Lu2CN2O2 (space group P63/mmc, hexagonal), on the lattice of Y2CN2O2 by PBEsol → lowest zone-centre optic mode frequency (negative when imaginary) 26.00 1/cm, direction-averaged optical dielectric constant 4.160, n∞ (orientational average) 2.040, birefringence (ne − no) 0.340
Y4Hf3ZrP4 (space group C2/m, monoclinic) by PBEsol → lowest zone-centre optic mode frequency (negative when imaginary) 34.07 1/cm
LuCuSi (space group P63/mmc) by r²SCAN → lowest zone-centre optic mode frequency (negative when imaginary) -31.34 1/cm
InAlSb2 (space group R3m) by PBEsol → lowest zone-centre optic mode frequency (negative when imaginary) 28.98 1/cm
BaVO2H (space group P4/mmm) by r²SCAN → lowest zone-centre optic mode frequency (negative when imaginary) 162.9 1/cm
RbPt2Se3 (space group R-3m, rhombohedral) by r²SCAN → lowest zone-centre optic mode frequency (negative when imaginary) 41.65 1/cm, directionally averaged lattice thermal conductivity κL at room temperature 2.365 W/m-K, κ_lat ⊥ c at room temperature 3.325 W/m-K, lattice thermal conductivity κL along c at room temperature 0.445 W/m-K, direction-averaged lattice contribution to the thermal conductivity at room temperature with every element isotopically pure 2.453 W/m-K
SrAu2GeS2Se2 (space group C2, monoclinic) by r²SCAN → lowest zone-centre optic mode frequency (negative when imaginary) 37.02 1/cm
cubic ZnO2 by PBEsol → lowest zone-centre optic mode frequency (negative when imaginary) 127.0 1/cm